Calculated properties

| compound | system | functional | remark | initial-state Ga 1s core-level binding energy shift relative to the Ga average in the defect-free film [eV] | initial-state contribution to the Ga 1s binding energy shift, referenced to the same atom with no defect present [eV] |
|---|---|---|---|---|---|
| a-InGaZnO4 (low density, 4.75 g/cc) | Ga atom (bonded to 4 O; 3.56 Å from the defect) at interstitial H (charge +1; as a hydroxyl; nearest metals Ga at 2.4 Å, In at 2.7 Å, Zn at 2.9 Å, In at 2.9 Å and Zn at 3.2 Å) | r²SCAN | not checked against measurements; a learned potential made the glass; without the cell's charged background, about 0.2 eV higher per unit of positive charge; with the core hole its sign may differ | -0.10 | 0.05 |